parallel bilayer of BN midway between Ab Bc and Ab Ca stacking, -2% in-plane biaxial strain, sites labeled bottom to top, uppercase for anions and lowercase for cations | optB86b-vdW (remark: not checked against measurements; sensitive to the choice of valence shells) | energy relative to Ab Bc stacking: 4.03 meV per unit cell | interlayer separation measured between the facing planes of atoms: 3.301 Å